compound  symmetry  system  functional  remark  electron band mass [m_0]
orthorhombic GeO₆Si₂  C222  +1% (010) biaxial strain  PBEsol  -  0.55
orthorhombic CN₄Si₂  Aea2  -2% (001) biaxial strain  GFN1-xTB (tight binding)  -  1.91
SSe₅Sn₃  -  atomically thin sheet  GLLB-SC  doubtful  0.34
tetragonal C₂GeSi  P4̄m2  -2.25% (001) biaxial strain  LDA  -  0.31
orthorhombic AsNbO₄  Cmmm  -  PBE  -  0.23
hexagonal NaLiO (sodium lithium oxide)  P6₃/mmc  -  PBEsol  -  0.42
SnGe2N4  R3m  +2.4% shear strain between [1-100] and [11-20]  PBEsol  -  0.15
monoclinic GaAlAs₂ (gallium aluminum arsenide)  Cm  +2% (001) biaxial strain  LDA  -  0.05